{"compound": "MgO", "space_group": "Fm-3m, no. 225", "system": "nickel replacing magnesium, charge 0, spin 1, about Oh symmetry, nucleus: Mg with 6 O at 2.10 Å, 4.21 Å from the atom with the most spin, mean of 6 alike", "method": "HSE", "remark": "the isotropic part lacks core polarization", "isotropic ²⁵Mg hyperfine coupling a [MHz]": -0.84, "axial ²⁵Mg hyperfine coupling b (A∥ = a + 2b) [MHz]": -0.14}
{"compound": "monoclinic HfO2", "space_group": "P21/c", "system": "Mg on Hf's site next to S on O's site, charge -1, spin 1/2, on the O site with 3 Hf at a mean 2.08 Å, about C1 symmetry, nucleus: Mg with 4 O at 1.95 to 2.21 Å and 1 S at 2.36 Å, part of the defect, 2.36 Å from the atom with the most spin", "method": "HSE", "remark": "this charge is never the stable one; the isotropic part lacks core polarization", "isotropic ²⁵Mg hyperfine coupling a [MHz]": -0.83, "axial ²⁵Mg hyperfine coupling b (A∥ = a + 2b) [MHz]": -0.45}